Computed values

## Zn4V2O9 in P21, #4, holes
HSE06 hybrid DFT results
thermopower at 900 K for a doping level of 1e+18 cm⁻³: 760 μV K⁻¹
thermopower at 900 K for a doping level of 1e+19 cm⁻³: 562 μV K⁻¹
thermopower at 900 K for a doping level of 1e+20 cm⁻³: 363 μV K⁻¹
thermopower at 900 K for a doping level of 1e+21 cm⁻³: 160 μV K⁻¹

## Sr2MgGe2O7 in P-421m, electrons
r²SCAN with spin–orbit coupling results
thermopower at 900 K for a doping level of 1e+18 cm⁻³: -528 μV K⁻¹
thermopower at 900 K for a doping level of 1e+19 cm⁻³: -332 μV K⁻¹
thermopower at 900 K for a doping level of 1e+20 cm⁻³: -152 μV K⁻¹